crystal & space group & system & method & calculated Eg [eV] & observed \\
\hline
GeO2 & Pna21 & - & ωB97X & 10.68 & GeO2 (amorphous): optical gap = 5.6 eV (absorption edge, fused glass) \\
Y2C electride & R-3m & -0.8% biaxial strain in the (0001) plane & hybrid DFT (HSE06) & 0.00 & unstrained Y2C (R-3m): band gap = 0 eV (metallic, no gap) \\
ordered SrRu₂Si₁.₅Ge₀.₅ & Amm2, orthorhombic & - & r²SCAN-L & 0.00 & - \\
Hf₄ZnN₂S & P6̄m2, hexagonal & - & hybrid DFT (HSE06) & 0.00 & - \\